Computed values

| Compound | Case | Functional | Remark | Result |
|---|---|---|---|---|
| a-SiO2 slab with 4.1 surface OH per nm² | MoCl5 adsorbed on a full inhibitor layer of acetic acid (bound by AcOH + OH* → C2H3O2* + H2O; 3.4 per nm²), less one molecule per cell,, 1.45 nm² supercell | transition-state theory on rev-vdW-DF2//r2SCAN+rVV10 | not checked against measurements; one patch of a glass that a learned potential made; the slab has a lower form; with estimated vibrations | Arrhenius desorption activation energy of the intact molecule at 400 °C 0.93 eV; common logarithm of k_des in s⁻¹ for the molecularly adsorbed species leaving intact at 250 °C 8.7; common logarithm of k_des in s⁻¹ for the molecularly adsorbed species leaving intact at 400 °C 10.8; common logarithm of k_des in s⁻¹ for the molecularly adsorbed species leaving intact at 550 °C 12.0 |
| the gas-phase reaction In(nPr)Cl2 → InCl2 + nPr | - | a collision-limit estimate on ωB97M(2)//PBE0-D3(BJ) | not checked against measurements | upper limit of log10 k∞ (k∞ in s⁻¹) at 200 °C -8.9; upper limit of log10 k∞ (k∞ in s⁻¹) at 300 °C -3.9; upper limit of log10 k∞ (k∞ in s⁻¹) at 400 °C -0.4 |
| adsorbed Zn(C2H5)F on Mo(110) | - | rev-vdW-DF2 | this method missed its lab check; some starts fell apart, so it may be short-lived | adsorption energy E_ads (negative = bound) -1.83 eV; reaction energy to form it from solid zinc and gaseous CH4, HF and H2 -0.06 eV |
| In-Ga-Zn oxide (amorphous, 4:2:3 metal atomic ratio) | In atom (bonded to 4 O; to 5 O without the defect; 2.73 Å from the defect) at an O vacancy holding one H (charge +1; as H on metal; the missing O was bonded to 3 In and 1 Zn; nearest metals In at 2.1 Å, In at 2.3 Å, Zn at 2.4 Å, In at 2.7 Å and Zn at 3.1 Å) | HSE06 on r2SCAN geometries | such values missed their lab check, which had only other elements; a learned potential made the glass; the sign means little, as η is near 1 | C_Q(¹¹⁵In) -95 MHz |